amorphous InGaZnO4 (a-InGaZnO4), Ga atom (bonded to 4 O; 3.04 Å from the defect) at interstitial H (charge +1; as a hydroxyl; nearest metals Ga at 2.5 Å, Zn at 2.5 Å, Zn at 2.5 Å, Zn at 2.6 Å and Ga at 3.0 Å) by LAK on r2SCAN geometries (remark: such values missed their lab check; a learned potential made the glass) => C_Q(⁷¹Ga) 20.7 MHz